Simulation summary

the reaction cyclo[CCHCH2CHCHCHCHCH]* + O* → cyclo[CCCH2CHCHCHCHCH]* + OH* on Rh(100) | rev-vdW-DF2 (remark: not checked against measurements) | reaction energy (each species adsorbed separately): -0.18 eV
Hf monomer at an A step (square microfacet) on Ag(111) | transition-state theory on PBEsol with r²SCAN+rVV10's prefactor (remark: the same calculation in r2SCAN+rVV10 missed its lab check on barriers; the adatom is metastable, as it's lower once it enters or rearranges the surface) | rate per path of hopping along the step's foot (25 °C): 83000 s⁻¹ | rate per path of hopping along the step's foot (100 °C): 2.6e+06 s⁻¹ | rate per path of hopping along the step's foot (250 °C): 1.3e+08 s⁻¹ | rate per path of hopping along the step's foot (400 °C): 1.2e+09 s⁻¹
anatase polymorph of TiO2 with substitution of 1 Ti by Bi and 1 O by F in every 16 formula units, energetically preferred among sampled configurations, mechanically free, P1 structure | r²SCAN+rVV10 (remark: not checked against measurements) | mean bond length of Ti: 1.942 Å | effective coordination number of Ti: 5.8 | mean bond length of Bi: 2.261 Å | effective coordination number of Bi: 5.8
amorphous indium zinc oxide with an atomic In:Zn ratio of 1:2, O atom (bonded to 3 In and 1 Zn; 3.20 Å from the defect) at an O vacancy with one H 2.5 Å away (charge -1; as H on metal; the missing O was bonded to 1 In and 3 Zn; the metals nearest to the vacant site are In at 1.6 Å, Zn at 1.8 Å, Zn at 1.8 Å, Zn at 2.1 Å and In at 3.4 Å) | LAK on r²SCAN geometries (remark: such values missed their lab check; a learned potential made the glass; it may ionize in a larger cell; metals trap two of the electrons, and in HSE06 such forms are almost never as stable as charge +1) | quadrupole coupling C_Q of ¹⁷O: 2.72 MHz